First-principles data

formula	space group	system	theory	frequency of the lowest Γ-point optical mode (negative values denote imaginary frequencies) [cm^-1]
gamma′-trinickel aluminide	Pm-3m	+2% axial strain in the [001] direction	DFT (PBEsol)	208.3